DFT results

formula  case  method  remark  gallium-69 contact hyperfine constant [MHz]  anisotropic part (A∥ − a_iso)/2 of the ⁶⁹Ga hyperfine interaction [MHz]
theta-Al2O3  pair made of a Ga-for-Al substitution and a Hf-for-Al substitution, charge 0, spin 1/2, on the Al site with 4 O at a mean 1.77 Å and the Al site with 6 O at a mean 1.93 Å, about C1 symmetry, nucleus: Ga with 4 O at 1.86 to 1.87 Å, part of the defect, 2.93 Å from the atom with the most spin  DFT-HSE06  this charge is never the stable one; the isotropic part lacks core polarization  588  28.3